We ran DFT (PBEsol) on the (100) TiZrSr2O6 surface [I4/m, #87] (11.2 Å slab) and found that its ionization potential is 6.2 eV.
We ran MACE-MPA-0 (machine-learned potential) on Ru4Zr3Mg [C2/m, #12] and found that its volume is 17 Å³ per atom.
When the point defect Vac_Sr^{0} in Ag4Sr2SbAs3 [P-4m2, #115] (30 atoms per supercell, pure elements as reference) is calculated with OFR2 (remark: doubtful: it includes the strain energy of another functional's geometry), the formation energy is 3.8 eV.
We ran SOGGA on the (100) InCu2Pd8 surface [C2/m, #12] (19.8 Å slab) (remark: doubtful: it includes the strain energy of another functional's geometry) and found that its surface energy is 2.0 J/m².
When a B dopant on a Zn site in Sc2ZnSnN4 [Pm] (site fraction 1/4) is calculated with r2SCAN meta-GGA, the lattice constant a is 5.020 Å, the lattice constant b is 3.511 Å, the lattice constant c is 6.232 Å, the mean distance from the doped site to its 4 nearest neighbours is 1.796 Å and the change in volume per atom is -1.527 %.
When the (101) surface of Sc5In4Ga [P4/mmm] (9.4 Å film) is calculated with DFT (PBEsol), the work function is 3.6 eV.
When the (110) InZnY2 surface [P4/mmm, #123] (10.1 Å slab) is calculated with HSE06 hybrid DFT (remark: doubtful: it includes the strain energy of another functional's geometry), the surface energy is 1.1 J/m².
When the (11-20) Zr3C2 surface [R-3m, #166] (9.9 Å slab) is calculated with DFT-LDA, the density of states within about 0.2 eV of the Fermi level is 0.683 states/eV per atom.
We ran HSE06 hybrid DFT on a (111)-cut slab of La6CSb2 (~12 Å thick, indexed on the ordered crystal's axes) and found that its density of states within about 0.2 eV of the Fermi level is 0.907 states/eV per atom.
When the (001) surface of MgSi2O5 [Cmcm] (14.4 Å film) is calculated with DFT (PBEsol), the surface energy is 1.0 J/m².
When the (010) HfCu2Tl2S4 surface [C2/m, #12] (5.6 Å slab) is calculated with N12 (remark: doubtful: it includes the strain energy of another functional's geometry), the surface energy is 0.4 J/m².
We ran DFT (PBEsol) on the (010) In3AgAu2YCa2 surface [Amm2, #38] (13.5 Å slab) (remark: doubtful) and found that its density of states within about 0.2 eV of the Fermi level is 0.665 states/eV per atom.